DD-r²SCANH with spin-orbit coupling gives NiSr2O3 (Immm) a calculated energy band gap of 3.27 eV. HSE predicts that Lu3YO6 (Ia-3) has a calculated energy band gap of 5.50 eV.